We ran r2SCAN meta-GGA on CuNiF6 (R-3) (remark: the magnetic order is undecided) and found that its net magnetic moment μ is 0.1 μB/atom.
We ran AMSET without the carriers' screening of phonons (r2SCAN's bands fitted to HSE06's, with spin-orbit coupling) on ordered ZnSiAs0.5P1.5 (C2) and found that its hole drift mobility μ computed using AMSET at a carrier density of 10¹⁹ cm⁻³ and 600 K is 57 cm²/(V s).
When CuMnVO4 (Cmcm) is calculated with r2SCAN+U+rVV10, the K0 is 127 GPa.
When the Sr3Ta2O8 (10-11) surface (R-3m) is calculated with r2SCAN meta-GGA, the E_surf is 1.1 J m⁻².